First-principles data

compound, symmetry, case, method, "single-atom (Einstein) wavenumber (stiffest axis, with all other atoms held) [cm-1]", "single-atom (Einstein) wavenumber (middle axis, with all other atoms held) [cm-1]", "single-atom (Einstein) wavenumber (softest axis, with all other atoms held) [cm-1]"
quartz (O2Si), "P3221, no. 154", "O_i defect, charge 0, C1 symmetry, atom: the defect's O, with 1 O and 1 Si as neighbours", DFT-r2SCAN, 766, 634, 267
4H-CSi, -, "nearest-neighbor C_Si–H_i pair, 4H polytype, charge -1, Cs symmetry, atom: the defect's C, with 1 H and 3 C as neighbours", DFT-r2SCAN, 960, 714, 711